First-principles data

We ran PBE segregation energy in McLean's isotherm on Cu_(1−x)Zr_x (x = 0.5%) with 30 nm crystallites and Σ5(310) grain boundaries and found that its residual solute concentration in the matrix is 0.117 at%.
When IrPt2B2 (R-3m, #166) is calculated with DFT-r2SCAN, the formation energy from the elements is -0.20 eV/atom.
We ran VASP (PBEsol) on WS2, doped with 10^18.35 cm⁻³ Ta, grown at 700 °C with anion share 0.1 (remark: in holes, at the solubility limit) and found that its log₁₀(doping limit/cm⁻³) is 20.75.
We ran DFT-r2SCAN on Mn2Ni3Sn2 (P-4m2, #115) and found that its total magnetic moment per atom is 1.19 μB/atom.